{"formula": "CrAu14In", "sg": "Amm2", "xc": "r2SCAN", "net spin moment [Bohr magnetons per atom]": 0.3}
{"formula": "Sc₂Cu₂Zn", "sg": "P4/mbm", "xc": "r2SCAN", "shortest Cu–Cu distance [Å]": 2.47, "nearest-neighbour Sc–Cu distance [Å]": 2.63, "nearest-neighbour Cu–Zn distance [Å]": 2.76}